With HSE06, we obtain for the (0001) face of Bi₃Se₃O in P6₃/m (6.0 Å thin film) (remark: doubtful: it includes the strain energy of another functional's geometry) a surface formation energy of 0.20 J/m2.